Crystal & Space group & Case & Method & Result \\
\hline
hexagonal In$_2$Ni$_3$Ca & P6/mmm & - & GGA-PBEsol & basal-plane ρλ 32.04 10⁻¹⁶ Ω m²; product of resistivity and electron mean free path along the c direction 7.558 10⁻¹⁶ Ω m²; Poisson's ratio (Voigt–Reuss–Hill average) 0.268; longitudinal acoustic velocity (polycrystalline average) 4.940 km s⁻¹; speed of sound (shear waves, polycrystal) 2.780 km s⁻¹; Debye temperature from elastic constants 356.5 K \\
tetragonal Ru$_2$BaGeAs & I4mm & - & GGA-PBEsol & basal-plane ρλ 27.67 10⁻¹⁶ Ω m²; product of resistivity and electron mean free path along the c direction 12.76 10⁻¹⁶ Ω m²; Poisson's ratio (Voigt–Reuss–Hill average) 0.228; longitudinal acoustic velocity (polycrystalline average) 4.291 km s⁻¹; speed of sound (shear waves, polycrystal) 2.546 km s⁻¹; Debye temperature from elastic constants 308.1 K \\
hexagonal CuNiTa & P$\bar{6}$m2 & - & r2SCAN+rVV10 & basal-plane ρλ 8.789 10⁻¹⁶ Ω m²; product of resistivity and electron mean free path along the c direction 6.433 10⁻¹⁶ Ω m² \\
hexagonal Al$_3$Cu$_2$Y & P6/mmm & - & GGA-PBEsol & basal-plane ρλ 16.01 10⁻¹⁶ Ω m²; product of resistivity and electron mean free path along the c direction 22.34 10⁻¹⁶ Ω m²; Poisson's ratio (Voigt–Reuss–Hill average) 0.218; longitudinal acoustic velocity (polycrystalline average) 6.383 km s⁻¹; speed of sound (shear waves, polycrystal) 3.831 km s⁻¹; Debye temperature from elastic constants 498.4 K \\
MgTaCu2 & P4/mmm & - & r²SCAN & basal-plane ρλ 7.226 10⁻¹⁶ Ω m²; product of resistivity and electron mean free path along the c direction 11.26 10⁻¹⁶ Ω m² \\
tetragonal LiIr$_3$ & P4/mmm & - & GGA-PBEsol & basal-plane ρλ 6.417 10⁻¹⁶ Ω m²; product of resistivity and electron mean free path along the c direction 9.178 10⁻¹⁶ Ω m²; Poisson's ratio (Voigt–Reuss–Hill average) 0.189; longitudinal acoustic velocity (polycrystalline average) 3.717 km s⁻¹; speed of sound (shear waves, polycrystal) 2.303 km s⁻¹; Debye temperature from elastic constants 317.4 K \\
tetragonal Al$_2$NbCu & P4/mmm & - & r2SCAN+rVV10 & basal-plane ρλ 17.84 10⁻¹⁶ Ω m²; product of resistivity and electron mean free path along the c direction 15.62 10⁻¹⁶ Ω m² \\
tetragonal RhMo$_2$ & I4/mmm & - & GGA-PBEsol & basal-plane ρλ 8.360 10⁻¹⁶ Ω m²; product of resistivity and electron mean free path along the c direction 11.85 10⁻¹⁶ Ω m² \\
MoP & P-6m2 & - & optB88-vdW & basal-plane ρλ 12.92 10⁻¹⁶ Ω m²; product of resistivity and electron mean free path along the c direction 9.258 10⁻¹⁶ Ω m² \\
tetragonal Cu$_2$Ni & I4/mmm & keeping the PdCu$_2$ lattice & r²SCAN & basal-plane ρλ 10.18 10⁻¹⁶ Ω m²; product of resistivity and electron mean free path along the c direction 9.561 10⁻¹⁶ Ω m² \\
trigonal Ti$_2$C & P$\bar{3}$m1 & - & GGA-PBEsol & basal-plane ρλ 11.65 10⁻¹⁶ Ω m²; product of resistivity and electron mean free path along the c direction 26.22 10⁻¹⁶ Ω m²; relative energy vs. the Fd$\bar{3}$m polymorph 55.68 meV per atom \\
rhombohedral ZnAuSrBa & R3m & - & r²SCAN & basal-plane ρλ 16.52 10⁻¹⁶ Ω m²; product of resistivity and electron mean free path along the c direction 23.20 10⁻¹⁶ Ω m² \\